Simulation summary

Task: estimate the PBEsol result for monoclinic Pb4MgS4Se (Cm).
Answer: D_calc 7.152 g/cm^3, avg. NN distance r_NN 2.789 Å, cell length a 13.68 Å, lattice constant b 4.104 Å, lattice parameter c 10.11 Å and interaxial angle β in the conventional cell 119.8 deg

Q: What does PBEsol give for NiAs-type IrSn?
A: The D_calc is 13.44 g/cm^3, the avg. NN distance r_NN is 2.691 Å, the cell length a is 3.982 Å and the ⟨d_NN⟩ (Ir site, 8-fold coordination) is 2.718 Å.
Experimentally, it has a = 3.988, c = 5.567 Å (NiAs type).

Task: estimate the PBE result for tetragonal SrPbZr2O6 (I-42m).
Answer: D_calc 6.689 g/cm^3, avg. NN distance r_NN 2.212 Å, cell length a 5.820 Å, lattice parameter c 8.403 Å and ⟨d_NN⟩ (Pb site, 4-fold coordination) 2.666 Å

Q: What does PBE give for monoclinic In3AlO6 (Cm)?
A: The D_calc is 6.091 g/cm^3, the avg. NN distance r_NN is 2.010 Å, the cell length a is 12.24 Å, the lattice constant b is 3.253 Å, the lattice parameter c is 6.628 Å and the interaxial angle β in the conventional cell is 105.1 deg.

Q: What does LDA give for tetragonal metallic silver (Ag) (I4/mmm)?
A: The D_calc is 11.07 g/cm^3, the avg. NN distance r_NN is 2.768 Å, the cell length a is 3.313 Å, the lattice parameter c is 2.947 Å and the ⟨d_NN⟩ (Ag site, 14-fold coordination) is 2.949 Å.
Experiment gives Ag (cubic close-packed, Fm-3m) a density of 10.5 g/cm³.

Task: estimate the r2SCAN result for tetragonal Cs2PbBrI5 (I4mm).
Answer: D_calc 4.812 g/cm^3, avg. NN distance r_NN 3.195 Å, cell length a 8.309 Å, lattice parameter c 11.87 Å and ⟨d_NN⟩ (Pb site, 6-fold coordination) 2.947 Å

Q: What does PBEsol give for tetragonal MnNi3Al2 (I4/mmm) (67% unlike-species pairs, I4/mmm ordering)?
A: The D_calc is 6.753 g/cm^3, the avg. NN distance r_NN is 2.469 Å, the cell length a is 4.042 Å and the lattice parameter c is 17.16 Å.

Q: What does PBE+D3(BJ) give for rhombohedral PbHg2I6 (R3m)?
A: The D_calc is 6.713 g/cm^3, the avg. NN distance r_NN is 3.106 Å, the cell length a is 4.364 Å, the lattice parameter c is 61.64 Å and the ⟨d_NN⟩ (Hg site, 6-fold coordination) is 3.051 Å.

Task: estimate the PBEsol result for orthorhombic Sn2GePb (I2_12_12_1).
Answer: D_calc 6.507 g/cm^3, avg. NN distance r_NN 2.733 Å, cell length a 6.407 Å, lattice constant b 6.408 Å, lattice parameter c 12.86 Å and ⟨d_NN⟩ (Pb site, 4-fold coordination) 2.814 Å

Q: What does PBEsol give for Ba2TiPbO6 (Fm-3m)?
A: The D_calc is 7.451 g/cm^3, the avg. NN distance r_NN is 2.169 Å and the ⟨d_NN⟩ (Ti site, 6-fold coordination) is 1.958 Å.

Task: estimate the PBEsol result for cubic LiMg2Pt (Fm-3m) ((001) biaxial strain, ε = -1%).
Answer: D_calc 6.494 g/cm^3, avg. NN distance r_NN 2.751 Å, minimum distance from Pt to its nearest neighbors 2.751 Å, longest Pt bond length in the first coordination shell 2.751 Å and out-of-plane strain ε_⊥ for the (001) orientation 1.401 %

Q: What does PBE give for tetragonal strontium zirconium trioxide (I4/mcm)?
A: The D_calc is 5.303 g/cm^3, the avg. NN distance r_NN is 2.210 Å, the cell length a is 5.815 Å, the lattice parameter c is 8.403 Å and the smallest separation between any zirconium atom and another atom is 2.101 Å.
Measurements on it find a density of 5.3 g/cm³ (tetragonal perovskite, 1173 K, theoretical density) and a = 5.85, c = 8.295 Å (tetragonal, high-temperature form, above 900 C).

Q: What does r2SCAN give for Zn4S3Se (P3m1)?
A: The D_calc is 4.453 g/cm^3, the avg. NN distance r_NN is 2.347 Å, the cell length a is 3.854 Å, the lattice parameter c is 12.66 Å and the ⟨d_NN⟩ (Zn site, 4-fold coordination) is 2.365 Å.

Task: estimate the PBEsol result for triclinic MgCd2HgS4 (P1) (56% unlike-species pairs, P1 ordering).
Answer: D_calc 4.919 g/cm^3, avg. NN distance r_NN 2.489 Å, cell length a 7.842 Å, lattice constant b 8.222 Å and lattice parameter c 9.754 Å

Q: What does PBEsol give for RhO2 (I41/amd)?
A: The D_calc is 6.341 g/cm^3, the avg. NN distance r_NN is 1.966 Å, the cell length a is 3.853 Å, the lattice parameter c is 9.520 Å and the smallest separation between any rhodium atom and another atom is 1.966 Å.
In the lab, RhO2 (P42/mnm) shows a density of 7.2 g/cm³.

Task: estimate the PBE result for cubic MgZnGa4O8 (F-43m) ((110) biaxial strain, ε = -2.4%).
Answer: D_calc 5.611 g/cm^3, avg. NN distance r_NN 1.977 Å, minimum distance from Mg to its nearest neighbors 1.957 Å, longest Mg bond length in the first coordination shell 1.980 Å and out-of-plane strain ε_⊥ for the (110) orientation 1.905 %

Q: What does PBEsol give for monoclinic Ru2Pd2GeSi3 (Pm)?
A: The D_calc is 8.359 g/cm^3, the avg. NN distance r_NN is 2.426 Å, the cell length a is 5.670 Å, the lattice constant b is 3.106 Å, the lattice parameter c is 6.450 Å and the interaxial angle β in the conventional cell is 90.50 deg.

Task: estimate the PBE result for orthorhombic Sr2ZrTiO6 (Pmm2).
Answer: D_calc 5.003 g/cm^3, avg. NN distance r_NN 2.087 Å, cell length a 4.053 Å, lattice constant b 8.021 Å, lattice parameter c 4.189 Å and ⟨d_NN⟩ (Zr site, 6-fold coordination) 2.081 Å

Q: What does PBE give for rhombohedral InGa3Sb4 (R3m)?
A: The D_calc is 5.321 g/cm^3, the avg. NN distance r_NN is 2.710 Å, the cell length a is 4.475 Å, the lattice parameter c is 43.78 Å and the ⟨d_NN⟩ (Ga site, 4-fold coordination) is 2.715 Å.

Task: estimate the PBEsol result for monoclinic CoNi3GeSi3 (Pm).
Answer: D_calc 6.763 g/cm^3, avg. NN distance r_NN 2.266 Å, cell length a 5.148 Å, lattice constant b 3.302 Å, lattice parameter c 5.660 Å and interaxial angle β in the conventional cell 90.10 deg

Q: What does PBE give for hexagonal tantalum monophosphide (TaP) (P-6m2)?
A: The D_calc is 11.02 g/cm^3, the avg. NN distance r_NN is 2.543 Å, the cell length a is 3.324 Å, the lattice parameter c is 3.338 Å and the ⟨d_NN⟩ (Ta site, 6-fold coordination) is 2.543 Å.
As measured, TaP (I41md) has a density of 11.1 g/cm³ (given as specific gravity).

Task: estimate the PBEsol result for triclinic H2TeO3 (P1) (at 5 GPa).
Answer: D_calc 5.243 g/cm^3, avg. NN distance r_NN 1.248 Å and change in cell volume -14.62 %
Measurements on H2TeO3 (phase not stated) at ambient pressure find a density of 3 g/cm³ (298 K).

Q: What does PBE give for orthorhombic Ba3HfF10 (Pmmm)?
A: The D_calc is 5.791 g/cm^3, the avg. NN distance r_NN is 2.396 Å, the cell length a is 3.969 Å, the lattice constant b is 7.093 Å, the lattice parameter c is 7.951 Å and the average distance from the Ba site to its first coordination shell is 2.855 Å.

Task: estimate the PBE+D3(BJ) result for trigonal Cu2Sb2S5 (P-3m1).
Answer: D_calc 5.226 g/cm^3, avg. NN distance r_NN 2.546 Å, cell length a 3.681 Å, lattice parameter c 14.38 Å and average distance from the S site to its first coordination shell 2.532 Å

Task: estimate the r2SCAN result for β-HgS (F-43m).
Answer: D_calc 7.380 g/cm^3, avg. NN distance r_NN 2.571 Å, cell length a 5.938 Å and ⟨d_NN⟩ (S site, 4-fold coordination) 2.571 Å
In the lab, it shows a density of 7.73 g/cm³ (β (black), powder) and a = 5.852 Å (β).

Task: estimate the rev-vdW-DF2 result for hexagonal TaWTe4 (P-6m2).
Answer: D_calc 9.256 g/cm^3, avg. NN distance r_NN 2.770 Å, cell length a 3.605 Å, lattice parameter c 13.95 Å and ⟨d_NN⟩ (Te site, 3-fold coordination) 2.770 Å

Q: What does LDA give for Ba2InGaO4F2 (I4/mmm)?
A: The D_calc is 6.929 g/cm^3, the avg. NN distance r_NN is 2.146 Å, the cell length a is 5.682 Å, the lattice parameter c is 8.331 Å and the ⟨d_NN⟩ (In site, 6-fold coordination) is 2.107 Å.

Task: estimate the LDA result for orthorhombic Ga3AlSb4 (Fmm2).
Answer: D_calc 5.353 g/cm^3 and avg. NN distance r_NN 2.626 Å

Q: What does PBEsol give for rhombohedral Ga4N3As (R3m)?
A: The D_calc is 5.997 g/cm^3, the avg. NN distance r_NN is 2.007 Å, the cell length a is 3.325 Å, the lattice parameter c is 34.34 Å and the ⟨d_NN⟩ (N site, 4-fold coordination) is 1.994 Å.

Q: What does PBEsol give for fcc palladium ((110) biaxial strain, ε = -2%)?
A: The D_calc is 12.34 g/cm^3, the avg. NN distance r_NN is 2.684 Å, the minimum distance from Pd to its nearest neighbors is 2.684 Å, the longest Pd bond length in the first coordination shell is 2.811 Å and the out-of-plane strain ε_⊥ for the (110) orientation is 2.644 %.
As measured, unstrained Pd (Fm-3m) has a density of 12.02 g/cm³ (at STP).

Task: estimate the PBEsol result for Nb (Im-3m).
Answer: D_calc 8.822 g/cm^3, avg. NN distance r_NN 2.832 Å, cell length a 3.270 Å and ⟨d_NN⟩ (Nb site, 8-fold coordination) 2.832 Å
Measurements on Nb (Im-3m) find a density of 8.58 g/cm³ (bcc, 293 K, X-ray diffraction) and a = 3.306 Å (bcc).

Q: What does PBE give for fcc nickel (remark: doubtful)?
A: The D_calc is 8.948 g/cm^3, the avg. NN distance r_NN is 2.488 Å and the ⟨d_NN⟩ (Ni site, 12-fold coordination) is 2.488 Å.
When Ni (Fm-3m) is measured, the density is 8.9 g/cm³ (fcc, 298 K).